At the r2SCAN meta-GGA level, the (Ba_Hf + W_Hf) complex in baddeleyite-type HfO2 (lowest-energy structure taken separately for each charge) (remark: not checked against measurements) shows an algebraically smallest eigenvalue of Pij, the elastic dipole tensor, in the 0 charge state (positive if the crystal expands) of 11.2 eV, an intermediate principal elastic dipole component, charge 0 (sign convention: positive = expansive) of 22.7 eV and a maximum eigenvalue of the elastic dipole tensor Pij for q = 0 (positive = expansive) of 33.5 eV.
According to DD-r2SCAN, interstitial Ta in θ-Al2O3 [C2/m] (in the lowest form on its migration path) (remark: a rival form or path lies close; the supercell may bias an open shell's anisotropy; not checked against measurements) has a lowest diagonal component of the elastic dipole tensor in its principal axes, for charge state +2 and a Fermi level at the valence band edge (positive if it swells the crystal) of 24.3 eV, an intermediate principal value of the force dipole tensor (elastic dipole, positive for dilation of the crystal) in the +2 charge state, EF at the valence band top of 29.5 eV and a P_max(q = +2, EF = E_VBM), largest eigenvalue of the elastic dipole tensor (positive = expansion) of 38.6 eV.
At the HSE06 hybrid DFT level, the (B_C + Sc_Si) complex in 4H-CSi (lowest-energy structure taken separately for each charge) (remark: not checked against measurements) shows a lowest diagonal component of the elastic dipole tensor in its principal axes, for charge state -1 and a Fermi level at the valence band edge (positive if it swells the crystal) of 14.0 eV, an intermediate principal value of the force dipole tensor (elastic dipole, positive for dilation of the crystal) in the -1 charge state, EF at the valence band top of 21.8 eV and a P_max(q = -1, EF = E_VBM), largest eigenvalue of the elastic dipole tensor (positive = expansion) of 22.9 eV.
According to r2SCAN meta-GGA, Ga_i in wurtzite BeO [P63mc, hexagonal] (at the lowest point of the migration energy curve) (remark: not checked against measurements) has a lowest diagonal component of the elastic dipole tensor in its principal axes, for charge state +3 and a Fermi level at the valence band edge (positive if it swells the crystal) of 16.2 eV, an intermediate principal value of the force dipole tensor (elastic dipole, positive for dilation of the crystal) in the +3 charge state, EF at the valence band top of 18.7 eV and a P_max(q = +3, EF = E_VBM), largest eigenvalue of the elastic dipole tensor (positive = expansion) of 36.4 eV.